First-principles data

[r2SCAN+rVV10] H-terminated diamond(001)-(2×1), neutral S atom on C's site, 1.01 nm² surface cell (remark: this method missed its lab check; a carrier lies partly on the slab's underside; its electronic state is in doubt; the dopant has lost some of that site's bonds): segregation energy from the ninth atomic layer to the second atomic layer (negative if favourable) = -5.23 eV, segregation energy from the ninth atomic layer to the third atomic layer (under a dimer row) (negative if favourable) = -1.37 eV